Relaxed structures from a DFT study of these cases:
- an O vacancy with added NH near the interface of orthorhombic HfO2(100) on amorphous SiO2
- an O vacancy near the interface of orthorhombic HfO2(100) on amorphous SiO2

They can include metastable forms and reference structures, such as a clean host or a free molecule. Learned potentials proposed many of the starting structures, and made any amorphous part.

A periodic cell (HHf50NO173Si37, charge +3, net moment 1 μB), relaxed in r2SCAN:
262
Lattice="11.2608 0 0 0.0512 11.2991 0 0 0 25.829" pbc="T T T"
O 9.627 7.992 0.007
O 11.153 10.248 0.031
O 6.699 1.093 0.138
O 2.847 6.031 0.168
O 4.911 7.668 0.211
O 9.262 1.913 0.312
O 0.311 6.763 0.334
O 7.218 8.847 0.283
O 4.834 4.134 0.446
O 2.441 10.931 0.392
Hf 2.418 1.847 0.923
Hf 9.072 4.117 0.936
Hf 1.071 4.95 0.906
Hf 3.533 9.297 1.06
Hf 11.249 8.589 1.163
Hf 6.803 10.702 1.235
Hf 5.885 2.791 1.35
Hf 4.61 5.892 1.251
Hf 10.432 0.617 1.42
Hf 8.194 7.389 1.4
O 4.231 1.587 1.791
O 10.865 3.695 1.842
O 8.755 10.695 1.76
O 6.542 6.183 1.878
O 1.844 8.428 1.906
O 7.684 3.326 2.424
O 2.033 3.405 2.436
O 5.345 10.065 2.418
O 0.956 1.097 2.453
O 8.862 5.593 2.582
O 9.904 7.907 2.551
O 6.486 1.021 2.723
O 3.27 5.581 2.678
O 4.159 7.903 2.65
O 11.009 10.194 2.674
O 0.743 6.103 2.964
O 7.493 8.601 3.034
O 3.033 10.674 3.042
O 9.779 1.615 3.127
O 5.313 3.946 3.075
Hf 4.611 0.515 3.583
Hf 0.28 2.842 3.584
Hf 7.032 5.095 3.62
Hf 2.42 7.299 3.586
Hf 9.243 9.664 3.683
Hf 7.934 1.815 3.993
Hf 3.433 4.054 3.991
Hf 10.278 6.281 3.987
Hf 5.636 8.562 3.951
Hf 1.274 10.839 3.959
O 3.489 1.949 4.479
O 10.312 4.219 4.526
O 5.807 6.495 4.496
O 1.266 8.746 4.526
O 8.074 11.053 4.544
O 0.523 1.287 5.027
O 5.054 10.323 5.045
O 7.29 3.561 5.062
O 2.748 5.806 5.119
O 9.543 8.079 5.051
O 1.677 3.538 5.219
O 8.437 5.811 5.208
O 6.152 1.303 5.306
O 3.931 8.056 5.267
O 10.673 10.34 5.252
O 4.658 4.244 5.742
O 0.168 6.506 5.747
O 6.918 8.791 5.725
O 2.454 11.033 5.746
O 9.132 2.019 5.773
Hf 2.313 1.791 6.24
Hf 9.091 4.076 6.249
Hf 4.572 6.317 6.238
Hf 0.081 8.598 6.228
Hf 6.836 10.858 6.244
Hf 10.338 0.627 6.565
Hf 5.868 2.878 6.619
Hf 1.373 5.111 6.616
Hf 8.105 7.395 6.553
Hf 3.657 9.642 6.598
O 6.409 6.212 7.13
O 4.128 1.742 7.216
O 10.906 3.957 7.181
O 1.905 8.543 7.183
O 8.643 10.787 7.18
O 0.838 1.13 7.591
O 9.867 7.939 7.645
O 7.633 3.436 7.713
O 3.157 5.637 7.685
O 5.426 10.204 7.705
O 8.784 5.663 7.833
O 11.007 10.159 7.813
O 6.523 1.157 7.937
O 2.008 3.369 7.91
O 4.271 7.947 7.876
O 9.757 1.733 8.44
O 5.28 3.949 8.432
O 0.779 6.25 8.362
O 7.518 8.499 8.381
O 3.093 10.788 8.38
Hf 2.49 7.394 8.835
Hf 9.194 9.704 8.83
Hf 4.742 0.654 8.9
Hf 0.196 2.872 8.888
Hf 6.948 5.212 8.868
Hf 1.23 10.808 9.085
Hf 10.182 6.419 9.153
Hf 7.914 1.925 9.288
Hf 3.458 4.036 9.267
Hf 5.705 8.653 9.259
O 5.689 6.588 9.715
O 1.289 8.74 9.782
O 10.401 4.387 9.891
O 3.57 1.962 9.991
O 8.225 11.197 9.961
O 0.641 1.228 10.107
O 2.738 5.795 10.23
O 9.595 8.15 10.252
O 10.673 10.358 10.344
O 7.298 3.702 10.385
O 8.411 5.95 10.378
O 5.03 10.432 10.361
O 6.189 1.441 10.577
O 1.631 3.499 10.556
O 3.881 8.161 10.575
O 6.945 8.935 10.991
O 2.275 10.876 11.012
O 9.141 2.202 11.131
O 4.631 4.297 11.065
O 0.118 6.63 11.071
Hf 0.057 8.705 11.409
Hf 2.203 1.574 11.452
Hf 9.023 4.257 11.47
Hf 4.473 6.354 11.45
Hf 6.825 10.955 11.637
Hf 10.002 0.452 11.658
Hf 1.213 5.15 11.669
Hf 8.161 7.508 11.822
Hf 3.689 9.756 11.909
Hf 5.946 3.034 12.03
O 6.392 6.255 12.161
O 10.857 3.976 12.503
O 0.331 1.449 12.621
N 1.959 8.702 12.649
O 8.512 11.051 12.603
O 2.79 5.929 12.748
O 9.813 8.168 12.843
O 3.497 0.742 12.883
O 10.978 10.262 12.947
O 8.823 5.753 12.971
O 6.123 1.245 13.066
O 5.283 10.288 13.139
O 1.927 3.271 13.211
O 7.524 3.734 13.184
O 4.612 7.536 13.261
Si 0.311 2.845 13.4
O 4.532 3.295 13.498
Si 6.116 7.077 13.619
O 7.286 8.143 13.569
Si 4.866 0.483 13.765
O 2.358 9.445 13.75
O 0.761 5.828 13.874
Si 10.2 9.263 13.992
Si 7.88 5.06 14.138
Si 3.197 3.423 14.342
Si 2.336 6.084 14.325
H 11.213 5.894 14.393
O 6.523 5.851 14.633
O 0.152 8.527 14.814
O 11.017 2.753 14.856
O 2.984 4.845 15.084
O 9.117 9.633 15.114
Si 1.68 8.757 15.184
O 2.478 7.368 15.259
O 4.765 0.667 15.375
O 2.833 2.284 15.421
O 8.817 4.953 15.444
O 0.343 0.354 15.924
Si 10.99 1.822 16.187
Si 4.083 1.812 16.359
O 9.443 7.364 16.412
O 4.979 3.175 16.481
O 1.808 9.622 16.512
O 9.438 1.62 16.555
Si 9.153 8.959 16.618
Si 9.372 5.783 16.748
O 10.8 5.083 17.081
Si 0.559 10.529 17.099
O 7.425 3.137 17.223
O 0.533 2.666 17.298
O 10.457 9.663 17.317
O 7.753 9.185 17.419
Si 5.969 3.629 17.698
Si 8.604 2.223 17.808
O 3.654 1.372 17.85
Si 11.032 3.837 18.131
O 6.019 5.2 18.115
O 8.549 5.567 18.083
O 0.964 11.281 18.456
O 7.953 1.01 18.634
O 9.653 3.14 18.651
Si 7.035 8.942 18.895
O 5.516 2.775 18.983
Si 7.261 5.833 18.995
O 5.42 9.074 19.16
Si 4.231 1.859 19.323
O 7.284 7.405 19.273
O 0.666 4.305 19.352
O 1.241 6.895 19.665
O 9.992 0.014 19.879
Si 8.407 0.138 19.919
O 7.761 9.984 19.891
Si 0.323 10.94 19.92
O 0.492 9.356 20.04
O 4.729 0.563 20.117
O 3.257 2.672 20.346
O 7.425 5.077 20.4
Si 1.151 5.436 20.37
O 3.036 8.743 20.374
Si 1.507 8.233 20.55
Si 4.643 8.792 20.583
O 2.626 5.121 20.909
O 0.969 0.455 21.105
O 8.028 0.948 21.236
O 5.069 4.339 21.166
O 5.148 7.433 21.312
Si 3.553 3.912 21.394
Si 4.691 0.192 21.7
Si 6.556 4.624 21.685
O 0.163 5.514 21.652
O 5.031 9.914 21.688
O 1.046 7.94 22.08
O 3.26 0.48 22.332
O 7.217 3.283 22.268
Si 7.252 1.687 22.407
Si 1.685 0.677 22.522
O 5.77 1.059 22.529
O 6.45 5.775 22.823
Si 0.42 6.622 22.809
Si 5.428 7.032 22.861
O 3.373 3.682 22.997
O 1.381 2.148 23.129
O 4.046 6.719 23.631
O 1.245 10.893 23.639
O 10.319 6.773 23.659
O 6.151 8.228 23.716
O 8.106 1.414 23.764
O 1.571 6.211 23.857
Si 2.513 2.854 24.089
Si 2.782 6.965 24.637
O 3.318 1.746 24.936
Si 7.903 1.931 25.248
Si 10.12 6.44 25.241
O 2.599 8.49 25.162
Si 5.857 8.692 25.213
Si 1.146 11.081 25.22
O 1.875 3.582 25.459
O 10.618 4.78 25.486
O 7.406 3.43 25.619
O 5.187 10.117 25.615
O 0.59 1.249 25.757
O 8.583 5.894 25.81

A periodic cell (HHf50NO173Si37, charge +1, net moment 1 μB), relaxed in r2SCAN:
262
Lattice="11.2608 0 0 0.0512 11.2991 0 0 0 25.829" pbc="T T T"
O 9.63 7.99 0.025
O 11.148 10.242 0.051
O 6.69 1.094 0.161
O 2.86 6.03 0.177
O 4.922 7.662 0.244
O 9.258 1.911 0.315
O 0.325 6.772 0.345
O 7.224 8.857 0.298
O 4.844 4.147 0.437
O 2.434 10.928 0.411
Hf 2.401 1.847 0.96
Hf 9.066 4.122 0.958
Hf 1.081 4.962 0.951
Hf 3.535 9.304 1.099
Hf 11.241 8.59 1.197
Hf 4.607 5.883 1.291
Hf 6.794 10.705 1.267
Hf 10.419 0.621 1.445
Hf 5.871 2.799 1.364
Hf 8.187 7.391 1.419
O 4.219 1.601 1.808
O 8.746 10.707 1.771
O 10.859 3.694 1.852
O 6.544 6.19 1.887
O 1.842 8.428 1.908
O 7.667 3.328 2.43
O 5.321 10.061 2.426
O 0.942 1.098 2.468
O 2.013 3.402 2.45
O 8.852 5.595 2.593
O 9.887 7.91 2.571
O 6.464 1.023 2.738
O 3.215 5.576 2.67
O 4.143 7.895 2.678
O 10.993 10.198 2.689
O 0.716 6.114 2.969
O 7.477 8.618 3.034
O 3.017 10.679 3.047
O 9.762 1.623 3.134
O 5.289 3.992 3.055
Hf 4.595 0.518 3.616
Hf 0.259 2.848 3.615
Hf 7.025 5.104 3.646
Hf 2.402 7.302 3.619
Hf 9.231 9.668 3.717
Hf 7.917 1.816 4.019
Hf 3.414 4.065 4.014
Hf 10.258 6.288 4.021
Hf 5.626 8.565 3.981
Hf 1.259 10.843 3.987
O 3.475 1.963 4.479
O 10.29 4.225 4.529
O 5.795 6.5 4.499
O 1.243 8.753 4.523
O 8.057 11.058 4.548
O 0.503 1.292 5.035
O 5.035 10.323 5.048
O 7.267 3.564 5.063
O 2.73 5.811 5.119
O 9.52 8.085 5.069
O 1.661 3.545 5.227
O 8.423 5.818 5.229
O 6.14 1.3 5.316
O 3.929 8.054 5.293
O 10.663 10.346 5.263
O 4.648 4.253 5.732
O 0.157 6.516 5.747
O 6.906 8.797 5.727
O 2.446 11.043 5.748
O 9.115 2.026 5.774
Hf 2.295 1.8 6.27
Hf 9.064 4.081 6.283
Hf 4.559 6.317 6.274
Hf 0.059 8.607 6.261
Hf 6.818 10.861 6.284
Hf 10.314 0.633 6.598
Hf 5.842 2.876 6.646
Hf 1.35 5.122 6.642
Hf 8.077 7.409 6.603
Hf 3.634 9.647 6.631
O 6.392 6.218 7.138
O 1.898 8.521 7.15
O 4.108 1.748 7.205
O 10.887 3.962 7.169
O 8.632 10.788 7.181
O 0.823 1.138 7.598
O 7.616 3.429 7.714
O 3.136 5.645 7.674
O 9.85 7.94 7.658
O 5.394 10.211 7.688
O 10.99 10.17 7.819
O 1.98 3.382 7.921
O 8.747 5.67 7.859
O 4.246 7.962 7.927
O 6.497 1.164 7.954
O 9.74 1.735 8.431
O 5.256 3.963 8.406
O 0.752 6.252 8.363
O 7.487 8.528 8.391
O 3.059 10.788 8.394
Hf 4.724 0.644 8.944
Hf 0.173 2.894 8.918
Hf 6.938 5.198 8.905
Hf 2.462 7.403 8.855
Hf 9.178 9.707 8.882
Hf 1.194 10.835 9.123
Hf 10.151 6.431 9.2
Hf 7.909 1.909 9.324
Hf 3.441 4.031 9.296
Hf 5.673 8.683 9.332
O 5.706 6.585 9.72
O 1.238 8.752 9.707
O 10.307 4.355 9.838
O 8.177 11.192 9.945
O 3.515 1.967 9.967
O 0.613 1.273 10.115
O 2.753 5.823 10.206
O 9.546 8.155 10.267
O 5.086 10.453 10.308
O 7.32 3.695 10.392
O 8.375 5.964 10.439
O 10.657 10.374 10.352
O 6.164 1.461 10.605
O 1.613 3.566 10.61
O 3.947 8.187 10.691
O 4.7 4.267 10.989
O 11.27 6.562 11.04
O 9.157 2.196 11.137
O 6.933 8.897 11.06
O 2.176 10.894 11.058
Hf 4.497 6.327 11.425
Hf 0.111 8.658 11.434
Hf 2.174 1.618 11.484
Hf 9.054 4.256 11.482
Hf 9.999 0.436 11.698
Hf 6.731 10.928 11.669
Hf 1.279 5.263 11.783
Hf 8.149 7.511 11.925
Hf 5.965 3.015 12.069
O 6.346 6.239 12.249
Hf 3.337 9.697 12.181
N 1.94 8.173 12.322
O 0.314 1.526 12.635
O 10.888 4.072 12.561
O 8.476 11.028 12.573
O 3.053 5.606 12.671
O 3.479 0.857 12.866
O 9.843 8.158 12.906
O 11.004 10.275 12.937
O 8.81 5.741 13.007
O 6.09 1.206 13.097
O 5.201 10.266 13.121
O 7.618 3.653 13.206
O 1.945 3.329 13.268
Si 0.34 2.917 13.438
O 4.582 3.323 13.495
O 4.499 7.132 13.678
O 7.177 8.05 13.695
Si 4.793 0.458 13.766
Si 6.103 6.884 13.783
O 1.152 5.978 13.872
Si 10.328 9.257 14.024
O 2.645 9.878 14.082
Si 7.985 4.954 14.187
Si 2.878 6.36 14.198
Si 3.256 3.59 14.345
H 0.486 6.548 14.275
O 6.613 5.664 14.734
O 0.344 8.616 14.79
O 11.041 2.76 14.89
O 3.258 5.024 15.068
O 9.204 9.602 15.125
Si 1.912 8.953 15.173
O 2.624 7.519 15.302
O 4.699 0.692 15.376
O 2.87 2.468 15.454
O 8.946 4.876 15.477
O 0.363 0.338 15.949
Si 11.044 1.817 16.203
Si 4.083 1.873 16.347
O 9.527 7.337 16.41
O 5.081 3.156 16.505
O 9.49 1.632 16.591
Si 9.206 8.928 16.621
O 1.812 9.606 16.662
Si 9.471 5.757 16.756
Si 0.568 10.516 17.138
O 10.88 5.082 17.176
O 0.591 2.65 17.324
O 7.498 3.137 17.314
O 7.781 9.121 17.409
O 10.445 9.672 17.377
Si 6.024 3.608 17.741
O 3.638 1.445 17.85
Si 8.683 2.215 17.86
O 8.595 5.571 18.073
Si 11.111 3.812 18.176
O 6.061 5.18 18.16
O 0.834 0.048 18.488
O 8.042 0.981 18.663
O 9.732 3.118 18.716
Si 7.064 8.904 18.881
O 5.546 2.756 19.025
Si 7.321 5.814 19.004
O 5.448 9.034 19.154
Si 4.227 1.874 19.325
O 7.325 7.382 19.308
O 0.75 4.258 19.411
O 1.282 6.876 19.689
O 7.765 9.957 19.885
Si 8.42 0.101 19.961
O 0.568 9.359 20.026
Si 0.336 10.939 19.957
O 4.672 0.547 20.107
O 10.044 11.239 20.056
O 3.289 2.692 20.385
O 7.485 5.062 20.418
Si 1.195 5.423 20.405
O 3.083 8.719 20.413
Si 1.547 8.222 20.558
Si 4.691 8.78 20.59
O 2.666 5.138 20.979
O 1.001 0.461 21.129
O 5.108 4.354 21.2
O 7.974 0.918 21.253
O 5.197 7.432 21.338
Si 3.595 3.92 21.439
Si 4.686 0.188 21.692
Si 6.603 4.631 21.701
O 0.186 5.513 21.673
O 5.092 9.923 21.673
O 1.05 7.948 22.083
O 7.251 3.285 22.29
O 3.268 0.422 22.371
Si 7.234 1.687 22.423
O 5.731 1.105 22.515
Si 1.7 0.671 22.553
O 6.503 5.783 22.84
Si 0.439 6.63 22.824
Si 5.462 7.028 22.887
O 3.416 3.674 23.038
O 1.416 2.152 23.147
O 4.079 6.7 23.648
O 10.339 6.776 23.677
O 6.163 8.231 23.746
O 1.229 10.898 23.664
O 8.074 1.392 23.782
O 1.599 6.225 23.86
Si 2.536 2.855 24.128
Si 2.811 6.967 24.653
O 3.325 1.741 24.973
O 2.637 8.494 25.163
Si 5.856 8.692 25.244
Si 1.137 11.08 25.248
Si 7.893 1.929 25.267
Si 10.131 6.442 25.262
O 1.882 3.584 25.487
O 10.627 4.788 25.51
O 7.405 3.431 25.623
O 5.185 10.117 25.634
O 0.581 1.25 25.772
O 8.588 5.896 25.819

A periodic cell (HHf50NO173Si37, charge +2, net moment 2 μB), relaxed in r2SCAN:
262
Lattice="11.2608 0 0 0.0512 11.2991 0 0 0 25.829" pbc="T T T"
O 11.137 10.237 0.03
O 6.7 1.107 0.141
O 2.812 6.012 0.058
O 4.692 7.788 0.218
O 9.258 1.935 0.321
O 0.319 6.759 0.302
O 7.127 8.829 0.294
O 4.829 4.207 0.449
O 2.431 10.86 0.354
Hf 2.404 1.856 0.959
Hf 9.048 4.136 0.955
Hf 1.042 4.944 0.951
Hf 4.57 5.976 1.237
Hf 11.259 8.579 1.172
Hf 6.82 10.735 1.256
Hf 10.427 0.626 1.43
Hf 5.859 2.834 1.35
Hf 8.178 7.406 1.394
Hf 3.627 9.517 1.356
O 8.759 10.703 1.733
O 4.225 1.596 1.806
O 1.926 8.429 1.764
O 10.845 3.707 1.859
O 6.497 6.231 1.853
O 7.662 3.348 2.422
O 2.006 3.415 2.443
O 0.959 1.099 2.462
O 9.893 7.922 2.541
O 5.363 10.105 2.473
O 3.211 5.598 2.61
O 8.824 5.622 2.574
O 6.485 1.053 2.717
O 4.165 7.928 2.725
O 11.011 10.2 2.664
O 0.715 6.15 2.927
O 7.49 8.626 3.024
O 3.045 10.695 3.039
O 9.771 1.622 3.123
O 5.291 3.967 3.072
Hf 0.26 2.86 3.62
Hf 7.012 5.115 3.637
Hf 2.404 7.307 3.609
Hf 4.661 0.587 3.665
Hf 9.241 9.678 3.702
Hf 7.934 1.841 4.014
Hf 3.418 4.085 3.997
Hf 10.252 6.305 4.005
Hf 5.664 8.567 4.021
Hf 1.245 10.871 3.995
O 3.471 1.987 4.469
O 10.294 4.241 4.515
O 5.806 6.511 4.501
O 1.254 8.769 4.468
O 8.052 11.072 4.524
O 0.501 1.311 5.031
O 9.528 8.099 5.044
O 7.268 3.585 5.057
O 2.739 5.83 5.085
O 5.039 10.346 5.055
O 1.665 3.56 5.218
O 8.433 5.828 5.205
O 10.682 10.362 5.237
O 6.122 1.325 5.283
O 3.936 8.069 5.291
O 4.631 4.264 5.732
O 0.174 6.53 5.713
O 6.919 8.816 5.725
O 2.447 11.059 5.727
O 9.115 2.038 5.766
Hf 0.07 8.616 6.25
Hf 2.3 1.82 6.278
Hf 9.064 4.096 6.282
Hf 4.55 6.337 6.286
Hf 6.815 10.889 6.278
Hf 10.324 0.65 6.599
Hf 1.35 5.13 6.642
Hf 8.087 7.407 6.591
Hf 3.638 9.658 6.626
Hf 5.827 2.903 6.656
O 6.396 6.215 7.118
O 1.902 8.538 7.133
O 8.637 10.801 7.147
O 4.112 1.745 7.2
O 10.892 3.97 7.168
O 0.832 1.147 7.589
O 9.863 7.942 7.627
O 7.607 3.446 7.707
O 3.131 5.659 7.677
O 5.409 10.217 7.692
O 8.752 5.675 7.831
O 10.993 10.182 7.787
O 6.501 1.171 7.922
O 1.985 3.389 7.921
O 4.253 7.962 7.877
O 0.758 6.25 8.341
O 9.742 1.742 8.427
O 5.236 3.96 8.423
O 7.49 8.522 8.351
O 3.073 10.796 8.378
Hf 9.159 9.72 8.829
Hf 0.187 2.887 8.933
Hf 6.922 5.219 8.904
Hf 2.483 7.409 8.868
Hf 4.734 0.649 8.954
Hf 1.22 10.811 9.111
Hf 10.174 6.401 9.176
Hf 7.896 1.934 9.311
Hf 3.417 4.035 9.341
Hf 5.671 8.685 9.304
O 5.668 6.599 9.688
O 1.197 8.75 9.658
O 10.304 4.35 9.845
O 8.168 11.206 9.906
O 3.522 1.957 9.987
O 0.632 1.235 10.1
O 2.715 5.821 10.246
O 9.546 8.151 10.214
O 5.053 10.44 10.332
O 10.617 10.397 10.289
O 7.277 3.71 10.382
O 8.386 5.958 10.39
O 3.839 8.187 10.546
O 6.15 1.46 10.568
O 1.605 3.521 10.617
O 4.638 4.304 11.041
O 0.055 6.58 11.016
O 6.955 8.925 10.974
O 9.1 2.2 11.133
O 2.218 10.811 11.074
Hf 11.268 8.721 11.337
Hf 4.447 6.394 11.437
Hf 2.179 1.534 11.497
Hf 9.001 4.264 11.491
Hf 6.759 10.943 11.633
Hf 9.978 0.449 11.659
Hf 1.219 5.214 11.825
Hf 8.192 7.529 11.851
Hf 5.898 3.038 12.058
O 6.367 6.328 12.147
Hf 3.518 9.621 12.216
N 1.835 8.286 12.331
O 10.818 3.961 12.521
O 0.298 1.454 12.604
O 8.484 11.031 12.555
O 3.004 5.774 12.813
O 3.522 0.802 12.877
O 9.883 8.147 12.86
O 10.995 10.261 12.874
O 8.764 5.774 12.974
O 6.126 1.254 13.073
H 1.577 7.638 13.068
O 4.621 7.722 13.141
O 5.304 10.306 13.124
O 7.454 3.775 13.183
O 1.9 3.216 13.258
Si 0.277 2.836 13.421
O 4.509 3.301 13.526
Si 6.088 7.185 13.575
O 7.299 8.206 13.566
Si 4.868 0.479 13.769
O 0.835 5.835 13.777
Si 10.363 9.236 13.995
Si 7.796 5.111 14.13
O 2.74 9.781 14.084
Si 2.324 6.022 14.347
Si 3.168 3.406 14.376
O 6.446 5.944 14.6
O 0.392 8.653 14.764
O 10.976 2.612 14.865
O 9.259 9.6 15.112
O 2.926 4.784 15.176
O 2.606 7.367 15.169
Si 1.96 8.865 15.156
O 4.815 0.65 15.386
O 2.856 2.235 15.446
O 8.682 4.928 15.455
O 0.404 0.227 15.982
Si 11.023 1.686 16.196
Si 4.118 1.782 16.358
O 9.504 7.314 16.356
O 5.027 3.139 16.485
O 9.477 1.48 16.613
Si 9.238 8.902 16.599
Si 9.407 5.734 16.675
O 1.895 9.478 16.658
O 10.804 4.966 16.972
Si 0.643 10.387 17.148
O 7.475 3.069 17.237
O 0.565 2.562 17.288
O 7.821 9.138 17.396
O 10.512 9.56 17.383
Si 6.024 3.596 17.683
Si 8.651 2.156 17.828
O 3.703 1.362 17.868
Si 11.066 3.772 18.054
O 6.1 5.175 18.057
O 8.649 5.569 18.075
O 1.011 11.152 18.523
O 9.704 3.091 18.646
O 7.965 0.988 18.694
Si 7.332 5.805 18.945
Si 7.086 8.908 18.858
O 5.547 2.801 19.006
O 5.468 9.073 19.139
O 0.733 4.304 19.233
Si 4.272 1.867 19.326
O 7.299 7.371 19.255
O 1.299 6.899 19.653
Si 8.429 0.088 19.949
O 7.804 9.927 19.888
O 10.065 11.275 19.922
Si 0.345 10.897 19.976
O 4.769 0.578 20.138
Si 1.131 5.416 20.294
O 0.504 9.33 20.27
O 3.298 2.67 20.366
O 7.447 5.043 20.359
O 3.08 8.739 20.391
Si 1.571 8.189 20.603
Si 4.694 8.801 20.559
O 2.542 5.068 20.98
O 0.973 0.495 21.121
O 5.045 4.426 21.178
O 8.025 0.864 21.286
O 5.195 7.443 21.296
Si 3.554 3.908 21.416
O 0.025 5.504 21.49
Si 6.568 4.627 21.642
Si 4.708 0.189 21.71
O 5.07 9.915 21.68
O 1.202 7.756 22.141
O 7.187 3.26 22.215
O 3.27 0.448 22.345
Si 7.251 1.67 22.411
Si 1.697 0.678 22.532
O 5.769 1.047 22.573
Si 0.392 6.459 22.741
O 6.525 5.791 22.787
Si 5.451 7.002 22.828
O 3.428 3.634 23.023
O 1.403 2.144 23.162
O 4.046 6.551 23.511
O 10.349 6.726 23.646
O 1.243 10.886 23.643
O 1.526 5.795 23.701
O 8.113 1.454 23.772
O 6.022 8.215 23.767
Si 2.537 2.841 24.123
Si 2.71 6.644 24.4
O 2.278 8.214 24.766
O 3.33 1.734 24.979
Si 10.12 6.436 25.238
Si 1.125 11.073 25.224
Si 7.9 1.955 25.259
Si 5.739 8.733 25.253
O 1.889 3.567 25.502
O 10.606 4.775 25.508
O 7.389 3.45 25.625
O 5.143 10.186 25.687
O 0.592 1.241 25.769
O 8.576 5.905 25.801
O 9.629 7.996 25.825
